When a (1 1 0)-oriented tetragonal AgIn₄Zr₅ surface [P4/mmm] (8.8 Å slab) is calculated with HSE06, the calculated band-gap energy is 0.00 eV.

When a (1 0 1)-oriented tetragonal In₅IrRh₄ surface [P4/mmm] (12.2 Å slab) is calculated with TM, the DOS within ~0.2 eV of EF is 0.495 states/eV per atom.